Calculated properties

## α-cristobalite SiO2(101) with 4.9 NH2 per nm², surface N atom (bonded to 2 H and Si; level with the surface's top heavy atom; one of 4 alike)
r2SCAN+rVV10 results
remark: one of several forms of this termination; the surface is metastable, as it has a lower form
N-H bond distance: 1.01 angstrom
N-Si bond distance: 1.71 angstrom

## β-Si3N4(0001) slab terminated by 6.0 NH2 and 6.0 NH per square nanometer of surface, surface N atom (bonded to H, N and 2 Si; donating an H bond to N; 1.4 Å below the adsorbate-free surface's top heavy atom) beside reacted XeF2 (split into Xe (with no bond to the surface), F (with no bond to the surface) and F (on Si)), at a coverage of 0.67/nm²
r2SCAN+rVV10 results
remark: other products may be lower
N-H bond distance: 1.12 angstrom
interatomic distance between bonded N atoms: 1.45 angstrom
length of the shortest nitrogen–silicon bond: 1.83 angstrom
distance from N to its farthest bonded Si neighbor: 1.84 angstrom
H···N distance of the donated hydrogen bond: 1.58 angstrom

## Mo(110) surface with a 1/2 ML (2×1) oxygen overlayer in threefold sites, N atom (in NH2; bonded to 2 H, and to 2 Mo of the surface) of the adsorbed product of the step NH3 → NH2* + H* (NH3 dissociates at a bond to H), at a coverage of 0.89/nm²
r2SCAN+rVV10 results
remark: the product may have lower forms
N-H bond distance: 1.02 angstrom
minimum N–Mo bond distance to the substrate: 2.16 angstrom
N-Mo bond length to surface (max): 2.17 angstrom
Δz above the uppermost heavy atom of the adsorbate-free surface: 0.5 angstrom